With r2SCAN+rVV10, we obtain for Rb<sub>2</sub>Li<sub>2</sub>P<sub>2</sub>S<sub>6</sub> in C2/m, No. 12 a quadrupole coupling size (Li) of 0.181 MHz, a highest NQR line (Li) of 0.104 MHz, a field gradient Vzz (P) of 1.00 ×10²¹ V/m² and a field gradient's asymmetry (P) of 0.02.